First-principles data

| compound | case | functional | remark | result |
|---|---|---|---|---|
| Cl added to a regular Si-Si bond near the interface of SiO₂ on Si-strained Si₀.₇₅Ge₀.₂₅(001) | distance from interface 1 into the Si₀.₇₅Ge₀.₂₅: 1.6 Å | r2SCAN | one site in one model; the passivant doesn't stay bonded at the defect; its depth differs with its charge; not checked against measurements | passivation reaction energy (negative if exothermic) exchanging atoms with Cl2 molecules (Fermi level at mid-gap of Si0.75Ge0.25) -0.57 eV; passivation reaction energy (negative if exothermic) from HCl, releasing 1/2 H2 (Fermi level at mid-gap of Si0.75Ge0.25) 0.40 eV |
| interstitial hydrogen close to the interface between pseudomorphic Al₀.₅Ga₀.₅N and GaN(0001) | 6.3 Å inside the Al₀.₅Ga₀.₅N layer from interface 1, the (0001) Ga-polar face of GaN meeting Al₀.₅Ga₀.₅N, binds 1 Ga + 1 N when charged +1 and 1 Al + 2 Ga when charged -1 | TASK | one site in one model; the H stays a proton, with its electrons on the stack's own atoms; its depth differs with its charge; the same calculation in HSE06 missed its lab check | effective correlation energy U (charge 0) -2.23 eV |
| gas-phase dissociative ionization e⁻ + CoCp(CO)(NMe3) → CoCp(NMe3) + CO⁺ + 2 e⁻ | - | PBE0-D3(BJ)//ωB97X-D3(BJ) | not checked against measurements; the double hybrid and the other functionals disagree; a ground state's spin is unsure | thermochemical threshold energy at 0 K 15.30 eV |
| amorphous InGaZnO₄ with a low mass density of 5.53 g cm⁻³ | O vacancy with one H 2.6 Å away (charge 0; as H on metal; the missing O was bonded to 4 In; the metals nearest to the vacant site are In at 2.1 Å, In at 2.2 Å, In at 2.6 Å, In at 2.7 Å and Ga at 3.6 Å) | LAK on r2SCAN geometries | not checked against measurements; a learned potential made the glass; this form is never the stable one in HSE06 | standard deviation of the whole ESR pattern from In, Ga and H hyperfine splittings 281.5 mT; standard deviation of the whole ESR pattern from In, Ga and H hyperfine splittings (without the nucleus that adds most) 66.0 mT; participation ratio of the spin (as a share of a cell of about 170 atoms) 0.043 |
| (112̄0) 180° domain wall in R3c LiNbO₃ | ferroelectric Y wall, ε11 = ε22 = -2% (3 ∥ polar axis) | HSE06 on r2SCAN+rVV10 geometries | not checked against measurements | calculated band gap (of a single domain, on the supercell's k-mesh) 5.02 eV; calculated band gap (with the walls, on the supercell's k-mesh) 4.54 eV; valence band edge relative to a single domain's 0.09 eV; conduction band edge relative to a single domain's -0.39 eV |
| Ir(111)-(2×2) with 0.25 ML of O in fcc sites | Ti atom (bonded to 4 Br, and to O and Ir of the surface) of intact adsorbed TiBr4, θ = 0.98 nm⁻² | PBEsol ΔSCF on r2SCAN+rVV10 geometries | not checked against measurements; at best metastable, as a reacted form is lower; a bond of the surface opens; less sure for a transition metal in a compound | core-level Ti 2p3/2 binding-energy shift (relative to Ti bonded to 4 Br in gaseous TiBr4, after adding the adsorbate-free surface's work function) -2.80 eV |
| bare anatase TiO2(101) | Cl atom (bonded to Ti of the surface) of reacted SiCl4 (split into Cl3Si (on O and Ti) and Cl (on Ti)), coverage 0.86 per nm² | r2SCAN ΔSCF on r2SCAN+rVV10 geometries | its lab check passed, but had no case like this; other products may be lower | core-level Cl 2p3/2 binding energy (from the vacuum level of the adsorbate-free surface, calibrated to one measured line) 203.16 eV |
| GeS₂ glass | reaction Ge-S + HCl → Ge-Cl + H-S of one molecule with one Ge-S bond, for one representative 2.27 Å Ge–S bond, attacked Ge coordinated by 4 S, leaving S by 2 Ge, Ge–S–Ge angle 82° | r2SCAN+rVV10 | a learned potential made the glass | zero-point correction to the energy of the molecule beside the bond before it reacts (relative to the free gas and the empty glass) 0.04 eV; zero-point correction to the reaction energy (from the free gas and the empty glass) 0.07 eV |
| the reaction Ru(PhEt)* → Ru(cyclo[C(CHCH3)CHCHCHCHCH])* + H* on Ru(0001) | PhEt: ethylbenzene | harmonic transition-state theory on optB88-vdW//rev-vdW-DF2 | the same calculation in rev-vdW-DF2 missed its lab check on barriers; an adsorbate's ring lies on the surface, and has nearly left its metal | log10 of the backward rate constant in s⁻¹ (300 °C, per site at unit coverages) 2.8 |
| bismuth in place of an niobium atom in amorphous Ni₆₀Nb₄₀ | mean across local environments, one per site | r2SCAN | this method missed its lab check; a learned potential made the glass; only 1 site gave a value; sites were chosen for an easy hop of the host's atom | activation energy of the vacancy hop relative to Nb's own (barrier difference less binding) -0.53 eV |
| C interstitial near the amorphous Al₂O₃/amorphous InGaZn₄O₇ interface | 5.7 Å into the amorphous InGaZn4O7 from interface 2, bonded to 3 O at charge +4, bonded to 1 In + 2 O at charge +2, Fermi level at the VBM of amorphous InGaZn4O7, against graphite | HSE06 | one site in one model; includes a wider rearrangement of the stack; not converged with the cell's size; an unsure charge correction; its depth differs with its charge; not checked against measurements | formation energy (charge +4) -7.59 eV |
| InN (space group P63mc) with 1.39% C occupancy of the In sites (4.5×10²⁰ C atoms per cm³) | periodic array of neutral dopants, at the undoped r2SCAN lattice, site symmetry m | r2SCAN | not checked against measurements | mean nearest-neighbor distance of C 1.817 Å; shortest nearest-neighbor distance of C 1.403 Å; longest nearest-neighbor distance of C 3.027 Å; displacement of C from the lattice site 0.71 Å; mean nearest-neighbor distance of the replaced atom in the undoped host 2.163 Å; mean linear lattice strain if the cell were freed -0.177 % |